Computed values

DFT-r2SCAN gives O vacancy (V_O) in an MIM stack of amorphous HfO2 with Pt(111) electrodes (in the a-HfO2 dielectric, 3.7 Å from the terminating plane of the electrode at interface 2, first shell of 4 Hf, density per area 9.9×10¹³ cm⁻²) (remark: one site in one model; includes another atom's leaving its site; includes a wider rearrangement of the stack; another form of the defect shifts it differently; only its sign was checked against measurements) a Δφbn (positive if EWF rises) of -0.99 eV.
DFT-PBEsol predicts that an O vacancy in a stack of amorphous HfO2 and amorphous SiO2 between TiN(001) electrodes with 1.7 more O per nm² (2.1 Å from the outer electrode plane, interface 1 (a-HfO2), nearest neighbours 2 Hf + 1 Ti, 8.6×10¹³ per cm²) (remark: one site in one model; the defect moves or rebonds away from this site; only its sign was checked against measurements) has a Δφbn (positive if EWF rises) of 0.02 eV.
DFT-r2SCAN gives Al on Hf's site in a stack of monoclinic HfO2(001) between TaN(001) electrodes (3.2 Å from the electrode's outer plane at interface 1, in the monoclinic HfO2, at a site bonded to 1 N + 6 O, 7.5×10¹³ per cm²) (remark: one site in one model; the defect moves or rebonds away from this site; includes another atom's leaving its site; includes a wider rearrangement of the stack; only its sign was checked against measurements) a Δφbn (positive if EWF rises) of 0.10 eV.
DFT-r2SCAN gives interstitial oxygen in an amorphous Al2O3 stack between TaN(001) electrodes (N = 8.0×10¹³ cm⁻², inside the electrode at 2.9 Å from interface 1) (remark: one site in one model; the defect moves or rebonds away from this site; includes a wider rearrangement of the stack; another form of the defect shifts it differently; only its sign was checked against measurements) a Δφbn (positive if EWF rises) of 0.31 eV.
DFT-PBEsol predicts that H on O's site in a stack of monoclinic HfO2(010) between Mo(110) electrodes with 5.6 more O per nm² (1.8 Å from the electrode's outer plane at interface 1, at a site bonded to 2 Hf + 1 Mo, 9.4×10¹³ per cm²) (remark: one site in one model; only its sign was checked against measurements) has a Δφbn (positive if EWF rises) of -0.08 eV.
DFT-HSE06 predicts that C occupying one N lattice site in an orthorhombic-phase Hf0.5Zr0.5O2 stack with TiN(111) top and bottom electrodes and excess O at an areal density of 5.6 nm⁻² (N = 6.3×10¹³ cm⁻², inside the electrode at 1.1 Å from interface 1, first shell of 6 Ti) (remark: one site in one model; run without spin; only its sign was checked against measurements) has a Δφbn (positive if EWF rises) of 0.00 eV.
DFT-r2SCAN gives F substituting for O in a stack of amorphous HfO2 sandwiched between TiN(001) electrodes, with 5.2 nm⁻² of excess O (at interface 1, 1.9 Å away from the last atomic plane of the electrode, bonded to 1×Hf and 1×Ti, 8.6×10¹³ cm⁻²) (remark: one site in one model; only its sign was checked against measurements) a Δφbn (positive if EWF rises) of -0.10 eV.
DFT-r2SCAN predicts that La on Ru's site in a stack of amorphous HfO2 between Ru(0001) electrodes (1.0 Å from the electrode's outer plane at interface 1, at a site bonded to 1 Hf + 9 Ru, 10.5×10¹³ per cm²) (remark: one site in one model; the defect moves or rebonds away from this site; only its sign was checked against measurements) has a Δφbn (positive if EWF rises) of -0.05 eV.
DFT-PBEsol gives a Ti vacancy in a stack of monoclinic HfO2(001) between Ti3AlC(001) electrodes (in the electrode's outer plane at interface 1, at a site bonded to 4 Al + 1 C + 1 O, 7.5×10¹³ per cm²) (remark: one site in one model; includes another atom's leaving its site; another form of the defect shifts it differently; the oxide holds a little charge at the Fermi level; only its sign was checked against measurements) a Δφbn (positive if EWF rises) of 0.01 eV.
DFT-PBEsol gives oxygen interstitial in an amorphous Al2O3 capacitor stack with TiN(001) electrodes and 5.2 additional O atoms per nm² (N = 8.6×10¹³ cm⁻², inside the electrode at 3.2 Å from interface 1) (remark: one site in one model; only its sign was checked against measurements) a Δφbn (positive if EWF rises) of -0.05 eV.
DFT-r2SCAN gives interstitial N in a stack of amorphous SiO2 between Ru(0001) electrodes with 1.1 more O per nm² (distance to the outermost electrode plane 1.0 Å, interface 1, sheet density 10.5×10¹³ cm⁻²) (remark: one site in one model; only its sign was checked against measurements) a Δφbn (positive if EWF rises) of 0.06 eV.
DFT-HSE06 predicts that C on O's site in a stack of amorphous Al2O3 between Mo(110) electrodes (in the electrode's outer plane at interface 1, at a site bonded to 1 Al + 3 Mo, 8.9×10¹³ per cm²) (remark: one site in one model; the defect moves or rebonds away from this site; another form of the defect shifts it differently; only its sign was checked against measurements) has a Δφbn (positive if EWF rises) of 0.04 eV.
DFT-PBEsol gives interstitial F in a stack of amorphous SiO2 between TiN(001) electrodes with 1.7 extra O per nm² (distance to the outermost electrode plane 2.0 Å, interface 1, sheet density 8.6×10¹³ cm⁻²) (remark: one site in one model; only its sign was checked against measurements) a Δφbn (positive if EWF rises) of 0.27 eV.
DFT-PBEsol gives oxygen vacancy in TiN(001)/a-Ta2O5/TiN(001) stack with 5.2 extra O atoms per nm² (at interface 1, 2.0 Å away from the last atomic plane of the electrode, bonded to 1×Ta and 1×Ti, 8.6×10¹³ cm⁻²) (remark: one site in one model; only its sign was checked against measurements) a Δφbn (positive if EWF rises) of 0.01 eV.
DFT-r2SCAN predicts that interstitial O in a W(001)/orthorhombic Hf0.5Zr0.5O2/W(001) stack (N = 7.5×10¹³ cm⁻², inside the electrode at 2.9 Å from interface 1) (remark: one site in one model; the oxide holds a little charge at the Fermi level; only its sign was checked against measurements) has a Δφbn (positive if EWF rises) of -0.01 eV.
DFT-PBEsol gives an nitrogen vacancy in an O-rich TiN(001)/a-ZrO2/TiN(001) stack (5.2 additional O per nm²) (interface 1, electrode-side interfacial plane, coordination 5 Ti, 8.6×10^13 cm^-2) (remark: one site in one model; the defect moves or rebonds away from this site; includes another atom's leaving its site; includes a wider rearrangement of the stack; only its sign was checked against measurements) a Δφbn (positive if EWF rises) of -0.18 eV.
LAK gives interstitial O atom in a symmetric Ru(0001)/amorphous Al2O3/Ru(0001) structure (distance to the outermost electrode plane 1.4 Å, interface 2, sheet density 10.5×10¹³ cm⁻²) (remark: one site in one model; only its sign was checked against measurements) a Δφbn (positive if EWF rises) of -0.05 eV.
DFT-PBEsol predicts that the C_O defect in a W(110)/m-HfO2(010)/W(110) MIM structure with 5.6 additional O atoms per nm² (at interface 1, 1.5 Å away from the last atomic plane of the electrode, bonded to 2×Hf and 2×W, 9.4×10¹³ cm⁻²) (remark: one site in one model; only its sign was checked against measurements) has a Δφbn (positive if EWF rises) of 0.10 eV.
DFT-HSE06 gives interstitial H in a stack of monoclinic HfO2(001) between TaC(001) electrodes (1.9 Å from the electrode's outer plane at interface 1, 7.5×10¹³ per cm²) (remark: one site in one model; only its sign was checked against measurements) a Δφbn (positive if EWF rises) of 0.14 eV.
DFT-PBEsol gives interstitial H in a stack of amorphous Al2O3 between W(110) electrodes with 6.2 more O per nm² (3.8 Å inside the electrode from interface 1, 8.8×10¹³ per cm²) (remark: one site in one model; only its sign was checked against measurements) a Δφbn (positive if EWF rises) of 0.02 eV.
LAK predicts that C on O's site in a stack of amorphous SiO2 between Mo(110) electrodes with 1.8 more O per nm² (at interface 1, 1.4 Å away from the last atomic plane of the electrode, bonded to 2×Mo and 1×Si, 8.9×10¹³ cm⁻²) (remark: one site in one model; includes a wider rearrangement of the stack; only its sign was checked against measurements) has a Δφbn (positive if EWF rises) of 0.09 eV.
LAK gives La-substituted Si site in an a-SiO2 stack with TaN(001) electrodes on both sides and 4.0 more O per square nanometre (in the a-SiO2 dielectric, 3.7 Å from the terminating plane of the electrode at interface 1, first shell of 4 O, density per area 8.0×10¹³ cm⁻²) (remark: one site in one model; includes another atom's leaving its site; only its sign was checked against measurements) a Δφbn (positive if EWF rises) of -0.68 eV.